HfCp(NMe2)3 adsorbed on Si(111), with one CH3 on each top Si atom, non-dissociative adsorption, θ = 0.87 nm⁻² | rev-vdW-DF2//r²SCAN+rVV10 (remark: not checked against measurements) | ΔE_ads (negative means binding): -0.51 eV
amorphous SiO2 surface with 4.1 OH nm⁻², etch step (*O)3Si(OH) + HF(g) + HF(g) → (*O)2SiF(OH) + *OH + HF(g) (HF breaking the Si-O back bond, with a second HF as the proton's relay), 1.45 nm² cell, Si site starting with 1.60, 1.63, 1.64 and 1.64 Å bonds to O | HSE06-D3(BJ)//r²SCAN+rVV10 (remark: not checked against measurements; one patch of a glass that a learned potential made; one site of one small amorphous model; the surface is metastable, as it has a lower form) | combined adsorption energy of the two reactant molecules before reaction (negative = exothermic): -0.90 eV | energy change of reaction, separated reactants to products after desorption: -0.95 eV | most favorable ΔE_r among the sites examined, with reactants and products both at infinite separation: -1.56 eV | energy of the adsorbed product state with respect to the separated reactants: -1.17 eV
(Ca, Ti)-codoped w-Al0.67Sc0.33N with Ca on 2.08% and Ti on 2.08% of cation sites, zero pressure, one Al30Sc16TiCaN48 SQS, single-domain state | HSE06 (remark: the same calculation in r2SCAN+rVV10 missed its lab check) | piezoelectric charge constant d33: 25.7 pm/V | piezoelectric charge constant d31: -9.0 pm/V | piezoelectric charge constant d15: -2.3 pm/V | effective thin-film piezoelectric constant d33,f, clamped in plane, along c: 13.38 pm/V
gaseous Al(Me-amd), name: (N,N'-dimethylacetamidinato)aluminium | ωB97M-V without VV10//ωB97X-D3(BJ) (remark: not checked against measurements) | mean static electronic polarisability: 16.7 Å³